Computed values

CaV2O6 in C2/m, (110) surface, 6.8 Å film
functional: PBEsol
mean NN distance: 1.752 angstrom
film thickness measured between the outermost atomic centers: 5.928 angstrom
minimum atomic pair distance r$_{min}$: 1.638 angstrom

C1 Ge1 Si2 in P6$_{3}$mc
functional: PBE+D3(BJ)
calculated band gap: 0.00 eV

TaMoSe4 in P-6m2, Nb substituting for Ta, 1 in 4
functional: rev-vdW-DF2
density of states within about 0.4 eV of the Fermi energy: 0.373 states/eV per atom

Cr1 N2 Ta1 in P3m1
functional: PET-OMat-S (machine-learned potential)
volume: 12.0 Å3/atom

PtNiTe2 in R3m
functional: MACE-MPA-0 (machine-learned potential)
formation enthalpy: -0.26 eV per atom

Ge6 Ti2 W1 in C222
functional: LAK
density of states within about 0.4 eV of the Fermi energy: 0.311 states/eV per atom

B1 Sb1 in F-43m
functional: PET-OMAD-S+D3(BJ) (machine-learned potential)
volume: 17.3 Å3/atom

Hf1 S1 Se1 in P3m1, atomically thin sheet, 2-layer stack
functional: HSE06@PBE
valence band maximum below the vacuum level: 6.16 eV

Bi4Se5Te in C2/m, sheet, 2 layers
functional: PBE+D3(BJ)
electron affinity χ: 5.00 eV

orthorhombic GeS in Pnma, sheet, 2 layers
functional: rev-vdW-DF2
effective mass of electrons: 1.33 mₑ

Al4 Co1 Ni3 in Fmmm, Cd$_\text{Al}$ (site 1 of 3), 6.25% Cd-doped
functional: PBE
remark: doubtful
net magnetic moment of the simulation cell (spin only): 3.171 Bohr magnetons

4H-Ge in P63/mmc, (0001) surface, 13.4 Å film, hydrogen-capped
functional: rSCAN
valence band maximum below the vacuum level: 4.48 eV

Ag1 Au2 Sn1 in Cmcm, (001) surface plane, 4.9 Å thick
functional: PBEsol
remark: doubtful
density of states within about 0.2 eV of the Fermi energy: 0.404 states/eV per atom

Mo1 N2 Ti1 in P6$_{3}$/mmc
functional: PBEsol
density of states within about 0.4 eV of the Fermi energy: 0.520 states/eV per atom

Nb1 Se4 Y1 in P2/m, Ti$_\text{Nb}$, 1/4 substitution
functional: rev-vdW-DF2
a-axis length: 5.942 angstrom
b-axis length: 3.746 angstrom
unit-cell parameter c: 6.721 angstrom
average of the 6 shortest interatomic distances from the doping site: 2.595 angstrom
relative variation of the volume per atom: -0.301 %

Ba2 Bi1 Sb2 in Immm, (001) surface plane, 10.0 Å thick
functional: MACE-MPA-0 (machine-learned potential)
specific surface energy: 0.52 J/m^2

LaPd2Sb2 in P4/nmm, (100) surface, 7.1 Å film
functional: PBE
density of states within about 0.2 eV of the Fermi energy: 0.568 states/eV per atom

ordered W$_{0.5}$Mo$_{0.5}$ in Cmmm, (010) surface plane, 9.0 Å thick
functional: PW91
remark: doubtful
density of states within about 0.2 eV of the Fermi energy: 0.894 states/eV per atom

Al2 O3 in R3m, (11-20) surface plane, 7.5 Å thick
functional: HSE06
valence band maximum below the vacuum level: 7.75 eV

Cu1 Pt1 Sn2 in Pnnm, (010) surface plane, 3.5 Å thick
functional: PBE
calculated band gap: 0.00 eV

matlockite-type BaHCl, (100) surface plane, 4.4 Å thick
functional: rSCAN
electron affinity χ: 1.53 eV

CuAlTe2 in R3m, neutral Li interstitial, 28-atom cell
functional: LDA
density of states within about 0.4 eV of the Fermi energy: 0.155 states/eV per atom

Co1 Ni1 Pt1 in P2/m
functional: EAM (force field)
bulk modulus K: 200 GPa

NbNi3 in Pmmn, neutral Ni vacancy (site 2 of 2), 32-atom cell, Ni-rich
functional: MACE-MPA-0 (machine-learned potential)
defect formation enthalpy ΔH$_{f}$: 1.78 eV